DFT results

According to a collision-limit estimate on PBE0-D3(BJ), the gas-phase reaction Rh(CO)4 → Rh(CO)3 + CO (remark: not checked against measurements) has a log10 of an upper bound on the high-pressure rate constant in s⁻¹ (200 °C) of 7.0, a log10 of an upper bound on the high-pressure rate constant in s⁻¹ (300 °C) of 9.0 and a log10 of an upper bound on the high-pressure rate constant in s⁻¹ (400 °C) of 10.4. At the a collision-limit estimate on PBE0-D3(BJ) level, the gas-phase reaction ZrCl3(StBu) → ZrCl3 + StBu (remark: not checked against measurements) shows a log10 of an upper bound on the high-pressure rate constant in s⁻¹ (200 °C) of -19.6, a log10 of an upper bound on the high-pressure rate constant in s⁻¹ (300 °C) of -12.8 and a log10 of an upper bound on the high-pressure rate constant in s⁻¹ (400 °C) of -8.0. According to a collision-limit estimate on ωB97M(2)//PBE0-D3(BJ), the gas-phase reaction Co(CO)2(NO)(py) → Co(CO)(NO)(py) + CO (py: pyridine) (remark: not checked against measurements; the functionals disagree widely) has a log10 of an upper bound on the high-pressure rate constant in s⁻¹ (200 °C) of -2.1, a log10 of an upper bound on the high-pressure rate constant in s⁻¹ (300 °C) of 1.5 and a log10 of an upper bound on the high-pressure rate constant in s⁻¹ (400 °C) of 3.9. According to a collision-limit estimate on ωB97M(2)//PBE0-D3(BJ), the gas-phase reaction As(hmds)3 → As(hmds)2 + hmds (hmds: bis(trimethylsilyl)amido) (remark: not checked against measurements) has a log10 of an upper bound on the high-pressure rate constant in s⁻¹ (200 °C) of -2.6, a log10 of an upper bound on the high-pressure rate constant in s⁻¹ (300 °C) of 2.1 and a log10 of an upper bound on the high-pressure rate constant in s⁻¹ (400 °C) of 5.3.